First-principles data

Compound, Space group, System, Functional, Remark, Result
Li3FeN2 (lithium iron nitride), Ibam, -, RPBE, -, net magnetization 0.17 Bohr magnetons per atom
indium gallium selenide In5Ga3Se8, P3m1, -, PET-OMAD-S+D3(BJ) (machine-learned potential), -, K0 37 GPa
LuInGa2O6, P-3m1, -, HSE06, -, calculated smallest direct gap 3.791 eV
glaserite-type K3NaSe2O8, -, -1.5% uniaxial deformation along [1-100], LDA, -, calculated smallest direct gap 3.790 eV
Ge2 Pd6 Si1, P3, "+2.4% (0001) biaxial strain, out-of-plane dimension fixed", PBE, -, average nearest-neighbour interatomic distance 2.569 Å; smallest first-neighbour distance of palladium 2.500 Å; longest Pd–neighbour distance in the first coordination sphere 3.535 Å
I1 Li1 O6 Pb2, Fm-3m, "+3% (111) biaxial strain, out-of-plane dimension fixed", PBE, doubtful, directionally averaged hole effective mass (harmonic mean) 1.796 m_0
Al1 As1 In1 P1, Pmm2, -2% uniaxial deformation along [100], PBE, doubtful, electron effective mass 0.11 m_0
3R-MoSSe, -, -, PBE, -, directionally averaged hole effective mass (harmonic mean) 0.779 m_0
C1 Hf1 N1 Ta1, P3m1, -, SevenNet-l3i5 (machine-learned potential), -, volume per atom 11.6 A^3/atom
O2 S1 Sr3, P-3m1, -, PBEsol, -, static εr 18.5
ZnSn3O4, P4mm, -, PBE+D3(BJ), -, volume per atom 17.2 A^3/atom
TiSiO4 (titanium orthosilicate), F-43m, under biaxial strain of -1.5% in the (001) plane, PBE, without LO-TO splitting, top zone-centre optical mode 1065 1/cm